Computed values

Compound, Symmetry, Case, Theory, Result
In2PS, Amm2, -, hybrid DFT (HSE06), calculated least direct gap 1.75 eV
tetragonal K2HfCl6, #87, -, HSEsol, net magnetic moment 0.00 μB/atom
orthorhombic TlOBr, #59, -, vdW-DF3-opt2, formation energy -0.64 eV/atom
monoclinic HfZrO2F4, #5, NM calculation, DFT (r2SCAN), density 6.07 g/cm³; cohesive energy 6.58 eV/atom